Mo Σ7 (321)[-111] symmetric tilt GB (bcc) containing In, one solute atom per 0.93 nm² / DFT-r2SCAN (remark: only its sign was checked against measurements) / change in ideal work of separation per segregant atom, Rice-Wang thermodynamic model, segregant at its most favourable site on either fracture surface (negative if embrittling): -1.57 eV / ΔW_sep (solute at its lowest-energy fracture-surface site): -0.27 J/m2